DFT results

Crystal & Space group & Method & Remark & Electronic density of states near the Fermi level (within about 0.4 eV) [states/eV per atom] \\
\hline
AgFrF5 & #12 & DFT-r2SCAN & doubtful: the k-points may have missed a band edge, or a crossing of bands & 0.065 \\